First-principles data

the reaction Ir(Me-amd)(CO)2* + O* → Ir(Me-amd)(CO)* + CO2* on Ir(111) precovered with 7.4 O per nm², 1.61 nm² cell, Me-amd: N,N'-dimethylacetamidinate by r²SCAN+rVV10//rev-vdW-DF2 (remark: the same calculation in rev-vdW-DF2 missed its lab check on clean surfaces' barriers; the barrier may be too high, as the path starts above the reactants' lowest state; the barrier may be too low, as DFT didn't follow the whole path; DFT didn't follow the whole path) → Ea relative to separately adsorbed reactants 1.87 eV
the reaction NiCp(NO)* + H* → Ni(NO)* + CpH* on Al-terminated NiAl(100) by rev-vdW-DF2 (remark: this method missed its lab check; an adsorbate's ring lies on the surface, and has nearly left its metal; only an estimate, as no saddle converged) → Ea relative to separately adsorbed reactants 1.97 eV
conversion of the ring substituent CH(CH2)(CH3) to C(CH2)(CH3) in adsorbed cyclo[C(CH(CH2)(CH3))CHCHC(CH3)CHCH] by O*, with formation of OH*, on Ru(10-15) by RPBE//rev-vdW-DF2 (remark: a lower path, on which other bonds change too, may exist) → Ea relative to separately adsorbed reactants 2.29 eV
reaction MoH2Cp2* + H* → MoH2(Cp)* + CpH* on Mo(111) by RPBE//rev-vdW-DF2 (remark: an adsorbate's ring lies on the surface, and has nearly left its metal; the saddle is only one stage's, and another may be higher; the barrier may be far too high, as the path may not begin at the reactant's lowest pose; DFT didn't follow the whole path) → Ea relative to separately adsorbed reactants 1.82 eV
the reaction Rh(EtCp)(cod)* + O* → Rh(EtCp)* + cyclo[CH(O)CH2CH2CHCHCH2CH2CH]* on Rh(100), cod: 1,5-cyclooctadiene by RPBE//rev-vdW-DF2 (remark: an adsorbed state has a lower form, perhaps behind a barrier; only an estimate, as no saddle converged) → Ea relative to separately adsorbed reactants 4.32 eV
the reaction MoNBr* + H* → MoN* + HBr* on Mo/N-terminated β-Mo2N(001) by RPBE//rev-vdW-DF2 (remark: the path's real top is probably higher; only an estimate, as no saddle converged; the top lies below the separated reactants or products) → Ea relative to separately adsorbed reactants 2.63 eV
the reaction NH* + O* → OH* + N* on Si-terminated HfSi(210) (axes b < c < a) by r²SCAN+rVV10//rev-vdW-DF2 (remark: the same calculation in rev-vdW-DF2 missed its lab check) → Ea relative to separately adsorbed reactants 1.92 eV
H2O(a) + O(a) → 2 OH(a) step at the Ni2Al3(10-11) surface terminated by Al atoms by r²SCAN+rVV10//rev-vdW-DF2 (remark: the same calculation in rev-vdW-DF2 missed its lab check) → Ea relative to separately adsorbed reactants 0.12 eV